First-principles data

Within AM05, HfZr3O8 (C2/m) (at the lattice parameters of HfTi3O8) (remark: doubtful: a control may not isolate what it is meant to, or may not be quite as described) is found to have a hole mass (harmonic mean over directions) of 1.605 m_e.
When unstrained SiTe (amorphous) is measured, the optical gap is 1.24 eV (mobility edge to mobility edge transition, pump-probe reflectivity). SiTe (C2) (-0.5% [100] uniaxial strain) was studied in r2SCAN+D4, where its calculated band gap equals 0.5 eV.
Within MACE-MPA-0 (machine-learned potential), NaAlAsH (P63mc) (remark: without LO-TO splitting) is found to have a highest zone-center phonon frequency of 1607 cm-1.
Cs2CuCo3F12 (R-3m) was studied in r²SCAN, where its net magnetic moment equals 0.7 μB/atom.